{"formula": "Fr2NaVF6", "sg": "#12", "xc": "r2SCAN+U", "average net Bader charge per Fr atom [e]": 0.94, "average net Bader charge per Na atom [e]": 0.91, "average net Bader charge per V atom [e]": 2.10, "average net Bader charge per F atom [e]": -0.81}
{"formula": "GaGeAt", "sg": "#63", "xc": "r2SCAN+rVV10", "energy above the convex hull [meV/atom]": 0.0, "volumetric mass density [g/cm^3]": 6.27, "formation energy E_f calculated with spin–orbit coupling (SOC) [eV per atom]": -0.134}
{"formula": "Li2AgNpO6", "sg": "#12", "xc": "DFT-r2SCAN", "remark": "Its Ag is formally divalent, but has no moment here. Opposed spins weren't tried, and may lie lower and have a far wider gap, so this state and its values may be false", "energy above the convex hull [meV/atom]": 72, "cohesive energy [eV per atom]": 4.65, "volumetric mass density [g/cm^3]": 6.08, "formation energy E_f calculated with spin–orbit coupling (SOC) [eV per atom]": -1.946}
{"formula": "SrCaCoN2", "sg": "#12", "xc": "DFT-r2SCAN", "hole effective mass along the b axis [m₀]": 1.4}
{"formula": "AlTi2VO6", "sg": "#1", "xc": "r2SCAN+U", "E_form [eV per atom]": -3.05}
{"formula": "Mn4CoZnN2", "sg": "#187", "xc": "DFT-r2SCAN", "Co-site Vzz [×10²¹ V/m²]": -4.70, "quadrupole asymmetry parameter for cobalt": 0.95, "magnitude of CQ(Co) [MHz]": 47.7, "highest Co NQR frequency [MHz]": 9.22, "Zn-site Vzz [×10²¹ V/m²]": -5.64, "quadrupole asymmetry parameter for zinc": 0.02}
{"formula": "Y4Mg3Cu", "sg": "#123", "xc": "DFT-r2SCAN", "Cu-site Vzz [×10²¹ V/m²]": -0.81, "quadrupole asymmetry parameter for copper": 0.00, "magnitude of CQ(Cu) [MHz]": 4.32, "highest Cu NQR frequency [MHz]": 2.16}
{"formula": "CsYMnCl6", "sg": "#149", "xc": "r2SCAN + spin-orbit coupling", "anisotropy constant K [MJ/m³]": -0.0017, "E_MCA [meV per magnetic atom]": -0.0033, "spin contribution to the magnetization [T]": 0.19}
{"formula": "Ac6PuO12", "sg": "R-3", "xc": "DFT-r2SCAN", "magnetic moment per atom [μB/atom]": 0.11}
{"formula": "RbHS3", "sg": "#4", "xc": "r2SCAN+rVV10", "stiffness matrix element C44 [GPa]": 3.4, "stiffness matrix element C55 [GPa]": 7.4, "stiffness matrix element C66 [GPa]": 7.9, "stiffness matrix element C15 [GPa]": 3.3, "stiffness matrix element C25 [GPa]": 2.1, "stiffness matrix element C35 [GPa]": -2.0}
{"formula": "Mg3Fe3(PO4)4", "sg": "P1", "xc": "r2SCAN+U", "shortest P–O distance [Å]": 1.53, "shortest Mg–O distance [Å]": 1.97, "shortest Fe–O distance [Å]": 1.99}
{"formula": "K2LaPuSe4", "sg": "#10", "xc": "r2SCAN+rVV10", "shortest Pu–Se distance [Å]": 2.95, "shortest La–Se distance [Å]": 3.01, "shortest K–Se distance [Å]": 3.29}
{"formula": "Cs2KZrCl6", "sg": "#225", "xc": "r2SCAN+rVV10", "E_form [eV per atom]": -2.27}
{"formula": "C6H10Cl6O2", "sg": "#14", "xc": "r2SCAN+rVV10", "valence-band separation Ev1 − Ev2 [eV]": 0.00}
{"formula": "Pr4Ga2O9", "sg": "P21/c", "xc": "DFT-r2SCAN", "2p orbital population per O atom (occupied states)": 4.9, "mean energy of the filled oxygen 2p states measured from the valence band edge [eV]": -1.38}
{"formula": "CaLaNS", "sg": "#160", "xc": "DFT-r2SCAN", "S-site Vzz [×10²¹ V/m²]": 1.31, "quadrupole asymmetry parameter for sulfur": 0.00, "magnitude of CQ(S) [MHz]": 2.21, "highest S NQR frequency [MHz]": 1.10}